DFT results

Formula; Symmetry; System; Method; Result; measured
yttrium scandium indium nitride Y₃Sc₂InN₆; P3m1; -; PET-OMat-S (machine-learned potential); formation energy -1.47 eV per atom; -
intermetallic Au₃In₂Bi; C2/m; -; DFT (PBEsol); formation energy -0.03 eV per atom; -
wurtzite boron phosphide; -; at 5 GPa; DFT-LDA; static dielectric constant 9.4; BP (cubic, F-43m) at ambient pressure: static permittivity = 11 (298 K)
intermetallic PdAuAgIn; F4̄3m; +1.5% biaxial strain in the (111) plane; DFT (PBEsol); calculated band gap 0.00 eV; -